compound  symmetry  system  theory  remark  result
Bi-doped 3C-SiC (F-43m, 4.5×10²⁰ cm⁻³, 0.926% of Si sites substituted)  -  non-SOC calculation, ordered array of neutral impurities, host at its undoped r2SCAN lattice constants  r2SCAN  the same calculation in HSE06 missed its lab check  m*e,opt of the undoped host in the RBA at matched carrier density 0.327 m_e; unscreened plasma energy of the undoped host in the rigid-band approximation at the same electron concentration 1.38 eV
the gas-phase reaction Zr(N(CH3)2)4 + SiH3OH → Zr(N(CH3)2)3(OSiH3) + HN(CH3)2  -  second reactant: a molecular model of a lone silanol, in its smallest model; surface modeled: silica  ωB97M-V//ωB97X-D3(BJ)  not checked against measurements  ΔH of reaction at 298 K -97.3 kJ mol⁻¹; Gibbs free energy of reaction at 100 °C and 1 bar -101.6 kJ mol⁻¹; Gibbs free energy of reaction at 200 °C and 1 bar -102.4 kJ mol⁻¹; Gibbs free energy of reaction at 300 °C and 1 bar -103.0 kJ mol⁻¹; Gibbs free energy of reaction at 400 °C and 1 bar -103.4 kJ mol⁻¹
chlorinated m-HfO2(-111) with 9.2 Cl/nm²  -  reaction Hf* + 4 Cl* + 4 CH4(g) → Hf vacancy + Hf(CH3)4(g) + 4 HCl(g) at a top Hf atom (originally bonded to 4 O and 3 Cl), A = 1.31 nm² per surface cell  r²SCAN+rVV10  this method missed its lab check on which materials etch; includes the strain of a crowded layer; may include a rearrangement of the surface  ΔE_rxn per atom removed (overall reaction) 10.61 eV
clean (111) surface of iridium  -  Cl atom (in CH3Cl2Si; bonded to Si, and to Ir of the surface) of reacted SiMeCl3 (split into CH3Cl2Si (on Ir) and Cl (on Ir)), adsorbed at a surface density of 0.98 × 10¹⁴ per cm²  RPBE ΔSCF on r²SCAN+rVV10 geometries  its lab check passed, but had no case like this; other products may be lower  Cl 2p3/2 BE (vs. EF, one-point calibration to experiment) 198.84 eV
clean TiN(100) vs. amorphous Si3N4 (4.3 NH2/nm², 4.3 NH/nm²)  -  initial uptake of MoF6 after the inhibitor butanethiol (100 Pa; a layer with a one-molecule gap in each cell wherever it stays), p_precursor = 10 Pa  transition-state theory on rev-vdW-DF2//r²SCAN+rVV10 (no better than guessing on published processes)  this method missed its lab check on sticking probabilities; first steps on ideal surfaces, not a film's selectivity; one patch of a glass that a learned potential made; the slab has a lower form; this approach missed its lab check on selectivity; uptake on TiN(100) is rough  log10 of the uptake rate on TiN(100) over that on Si3N4 at 250 °C 2.2; log10 of the uptake rate on TiN(100) over that on Si3N4 at 400 °C 2.8
the aqueous oxidation of the Ge-Si bond of Ge(SiH3)2(OH)-SiH3 (a cluster model of SiGe) by peracetic acid  -  3 further explicit waters, etchant at 1 mol/L, multistep oxidation  B3LYP-D4/C-PCM  this method missed its lab check; the vibrations don't confirm a saddle; ωB97M-V's barriers for Ge and SiGe are far above those from measured etch rates  G(top) − G(bottom) at 25 °C for the two points that set the ωB97M-V barrier 65.1 kJ mol⁻¹
Si-N bond-breaking reaction in wet etching of silicon nitride by aqueous H3PO4 plus H3O⁺ (cluster model SiF3-NHSiH3)  -  associative reaction path, 1 M etchant as a preformed complex, 3 added explicit waters  LC-ωPBE-D3(BJ)/SMD//B3LYP-D4  this method missed its lab check; in ωB97M-V/SMD it lies below a neighboring minimum, so is no barrier from that side  relative Gibbs energy of TS1 (Si-O formation, 25 °C, separated reactants taken as zero) 26.9 kJ mol⁻¹
amorphous In-Ga-Zn oxide (In:Ga:Zn = 1:1:2)  -  O atom (bonded to 1 In, 1 Ga and 2 Zn; 2.50 Å from the defect) at an O vacancy holding two H (charge 0; as two H on metals; the missing O was bonded to 1 In and 3 Zn; nearest metals Zn at 1.8 Å, In at 2.1 Å, Zn at 2.1 Å, Zn at 2.6 Å and Zn at 3.5 Å)  LAK on r²SCAN geometries  such values missed their lab check; a learned potential made the glass  oxygen-17 quadrupolar coupling C_Q 4.10 MHz
aqueous equilibrium [Ga(H2O)6]³⁺ + P2O7⁴⁻ ⇌ [Ga(HP2O7)(OH)(H2O)3]⁻ + 2 H2O  -  ligand, in any protonation state: pyrophosphate  ωB97M-V/SMD//B3LYP-D4 with no outer waters  this method missed its lab check; the method's mean absolute error on like measurements is 8.1 log units  log10 K_assoc at T = 25 °C 47.3; standard-state reaction Gibbs free energy (25 °C) -269.8 kJ mol⁻¹
ZrO2 + 3.12 at.% Pb (cation basis), orthorhombic Pbca, antipolar, with 1.56% of O sites empty to balance the dopant charge  -  stress-free, Zr31PbO63 SQS supercell, one configuration  r²SCAN+rVV10  -  average effective coordination number of Pb 6.1; mean bond length around Pb 2.432 Å; average effective coordination number of Zr 6.7; mean bond length around Zr 2.147 Å; average effective coordination number of O 3.4; mean bond length around O 2.147 Å
orthorhombic NiSi  #62  cleavage on the (010) plane, MnP structure, setting with c > a > b, interlayer spacing 1.67 Å at the cut, mixed Ni–Si termination on both surfaces  PBEsol on rescaled r²SCAN geometries  not checked against measurements  ideal work of separation to form two surfaces relaxed with (1×1) periodicity 4.33 J/m2; rigid decohesion energy (sum over both surfaces, no relaxation) 4.48 J/m2; ideal cleavage strength (rigid separation, estimated at the opening where the r2SCAN stress peaks) 32.1 GPa
gaseous HfF4(AsH3)⁻  -  doublet, anion of: (arsine)tetrafluorohafnium  ωB97X-D3(BJ)  -  smallest hafnium–fluorine internuclear separation (central atom to ligand) 1.961 Å; longest Hf(center)–F(ligand) distance 1.982 Å; Hf-As internuclear distance 2.789 Å; min ∠As-Hf-F 82 degrees; θ_max(As–Hf–F) 140 degrees; smallest F–Hf–F bond angle 94 degrees
amorphous InGaZnO4 of low density (4.75 g/cm³)  -  O atom (bonded to 2 In, 1 Ga and 1 Zn; 3.03 Å from the defect) at an O vacancy holding one H (charge -1; as H on metal; the missing O was bonded to 2 In and 1 Ga; nearest metals Ga at 1.9 Å, In at 2.0 Å, In at 2.2 Å, Zn at 3.3 Å and Zn at 3.4 Å)  HSE06 on r²SCAN geometries  such values missed their lab check; a learned potential made the glass; the structure isn't a minimum in HSE06; metals trap two of the electrons, and in HSE06 such forms are almost never as stable as charge +1  oxygen-17 quadrupolar coupling C_Q -2.05 MHz
gas-phase addition pathway from OsO4 + NH3 to OsO2(NH2O)(OH)  -  -  ωB97M-V//ωB97X-D3(BJ)  not checked against measurements  ΔH of reaction at 298 K 48.2 kJ mol⁻¹; Gibbs free energy of reaction at 100 °C and 1 bar 93.5 kJ mol⁻¹; Gibbs free energy of reaction at 200 °C and 1 bar 105.7 kJ mol⁻¹; Gibbs free energy of reaction at 300 °C and 1 bar 117.7 kJ mol⁻¹; Gibbs free energy of reaction at 400 °C and 1 bar 129.5 kJ mol⁻¹
adsorbed SiI3CH3 on Cu(111)  -  -  detailed balance with unit sticking on r²SCAN+rVV10//rev-vdW-DF2  the same calculation in rev-vdW-DF2 missed its lab check on binding energies  log10 of the desorption rate constant in s⁻¹ at 200 °C 5.3; log10 of the desorption rate constant in s⁻¹ at 300 °C 7.2; log10 of the desorption rate constant in s⁻¹ at 400 °C 8.5
amorphous In-Ga-Zn-O (In:Ga:Zn = 10:1:1)  -  O atom (bonded to 2 In and 1 Ga at 1.80 to 2.22 Å), defect-free quenched configuration #4  HSE06 on r²SCAN geometries  such values missed their lab check; a learned potential made the glass; the sign means little, as η is near 1  oxygen-17 quadrupolar coupling C_Q 3.54 MHz
intermediate of the gas-phase abstraction MoO2I2 + SiH3 → MoO2I + SiH3I  -  doublet, with both the old and the new bonds, off the path  ωB97M-V//ωB97X-D3(BJ)  not checked against measurements  relative enthalpy at 298 K (vs. separated reactants) -121.8 kJ mol⁻¹
clean (001) surface of C54-type TiSi2  -  reaction Hf(NMe2)4 → Hf(NMe2)3* + NMe2* (Hf(NMe2)4 = tetrakis(dimethylamido)hafnium), slab cell with a surface area of 1.57 nm²  rev-vdW-DF2//r²SCAN+rVV10  r2SCAN+rVV10 missed its lab check on barriers; the slab has a lower form  energy barrier with respect to the adsorbed state 0.58 eV; energy of the transition state with respect to the separated reactants -2.61 eV
Si  Fd-3m  ordered alloy with Ge on 1 of 16 Si sites, neutral Si15Ge cell of symmetry F-43m, in tension along [111], other stresses relaxed  r2SCAN  -  energy relative to the unstrained structure at 15% tensile strain 220.2 meV/atom; energy relative to the unstrained structure at 17.5% tensile strain 283.5 meV/atom; energy relative to the unstrained structure at 20% tensile strain 347.5 meV/atom; energy relative to the unstrained structure at 22.5% tensile strain 410.0 meV/atom
anatase TiO2 with 1 La for Ti and 1 P for Ti in 8 formula units  -  lowest arrangement found, stress-free, space group P1, the ideal anatase cell's axes a ≤ b  PBEsol on r²SCAN+rVV10 geometries  not checked against measurements; the anatase cell is probably only metastable; the anatase cell is partly reconstructed  mean Born dynamical charge of titanium in the a direction 5.99 e; average Born dynamical charge of Ti along b 5.02 e; site-averaged BEC of Ti along c 4.81 e; mean Born dynamical charge of lanthanum in the a direction 4.77 e; average Born dynamical charge of La along b 4.30 e; site-averaged BEC of La along c 4.36 e
hcp Ru (10-11)[1-210] symmetric tilt grain boundary containing W  -  solute concentration at the boundary of 1 atom/0.66 nm²  r2SCAN  only its sign was checked against measurements  Rice-Wang change in work of separation per solute atom, solute at its most stable site on either fracture surface (negative if embrittling) -0.09 eV; ΔW_sep (solute at its lowest-energy fracture-surface site) -0.02 J/m2
H2O* → OH* + H* on Mo(110) already carrying 8.0 × 10¹⁴ O adatoms/cm²  -  lateral cell area: 1.12 nm²  optB88-vdW//rev-vdW-DF2  not checked against measurements  ΔEr (each adsorbed species calculated separately) -0.82 eV
monoanion [Co(OH)3(H2O)]⁻ in water solution  -  distorted tetrahedral, quartet  B3LYP-D4/C-PCM with no outer waters  -  max. harmonic vib. freq. 3828 cm^-1
gas-phase dissociative electron attachment e⁻ + SiMe3(OMe) → SiMe3⁻ + OCH3  -  -  r²SCAN-D4//ωB97X-D3(BJ)  not checked against measurements  reaction threshold energy from thermochemistry at 0 K 4.02 eV
amorphous In2O3  -  In atom (bonded to 5 O; 2.85 Å from the defect) at an O vacancy (charge +2; the missing O was bonded to 4 In; nearest metals In at 2.2 Å, In at 2.5 Å, In at 2.9 Å, In at 3.0 Å and In at 3.6 Å)  r2SCAN  such values missed their lab check, which had only other elements; a learned potential made the glass  QCC C_Q for In-115 299 MHz; electric field gradient asymmetry parameter 0.37
appearance of H⁺ from gaseous InH3(CO) under electron impact (co-products: InH2(CO) + 2 e⁻)  -  -  CCSD(T)//ωB97X-D3(BJ)  not checked against measurements  reaction threshold energy from thermochemistry at 0 K 16.69 eV
GaAs  -  Ar in an interstitial position (Ar_{i})  HSE06  -  shortest Ar–Ga bond length, q = 0 2.62 Å
gas-phase dissociative electron attachment e⁻ + MoCl3(OEt) → MoCl3⁻ + OEt  -  -  ωB97M-V//ωB97X-D3(BJ)  not checked against measurements; a structure keeps a stray imaginary mode  reaction threshold energy from thermochemistry at 0 K 0.68 eV
antiparallel bilayer of SnSe2 on GaSe sliding from AbbA BaC to AbbA CbA stacking  -  stacking written from the bottom layer up, anion sites capitalized, lattice mismatch fully accommodated by strain  r²SCAN+rVV10  not checked against measurements  lattice constant a 3.780 Å; biaxial lattice strain on GaSe 0.79 %; biaxial lattice strain on SnSe2 -0.92 %; change in the vacuum-to-vacuum electric potential difference, top minus bottom 13.6 mV; reversible 2D polarisation P⊥ (half the absolute change in perpendicular dipole moment per unit area) 0.060 pC/m; interlayer binding energy (in AbbA CbA stacking) 15.44 meV/Å²
monoclinic ZrO2  -  Si on the Zr site (Si_{Zr}), charge +1, spin 1/2, about C1 symmetry, nucleus: Zr with 7 O at 2.08 to 2.19 Å, 2.08 Å from the atom with the most spin  HSE06  -  e²qQ/h (⁹¹Zr) -39.5 MHz; asymmetry parameter η 0.11; Voronoi spin population of the atom -0.019 electrons; integrated s spin density inside the atomic PAW sphere -0.003 electrons; PAW-sphere p spin population of the atom -0.001 electrons; d-orbital spin population in the atom's PAW sphere -0.015 electrons
tetragonal (P42/nmc) Hf0.5Zr0.5O2:La with La at a cation-site fraction of 12.5% and compensating V_O at an O-site fraction of 3.12%  -  εxx = εyy = -2% referred to the polar phase's (001) plane, this phase's own lowest-energy orientation, one SQS realization, Hf14Zr14La4O62  r²SCAN+rVV10  not checked against measurements; the tetragonal cell is distorted, and is tetragonal only on average  min(apc, bpc, cpc) 5.009 Å; bpc (apc ≤ bpc ≤ cpc) 5.182 Å; length of the longest pseudocubic cell edge 5.227 Å
bare tungsten(110)  -  reaction C4H9* + NH3 → C4H10 + NH2* at a full inhibitor layer of butanethiol (bound by BuSH → C4H9* + S* + ½ H2; 2.7 per nm²), slab cell with a surface area of 1.48 nm²  r²SCAN+rVV10  -  H–C separation at the saddle point for the bond that forms 1.39 Å; dTS(N–H) of the bond cleaved in the reaction 1.31 Å; smallest of the 4 scissile carbon–tungsten bond distances at the transition state 2.43 Å; longest of the 4 scissile C–W bond lengths in the TS geometry 3.66 Å; TS imaginary frequency (lower bound) 1405 cm^-1; ΔZPE‡ relative to the separated reactants -0.02 eV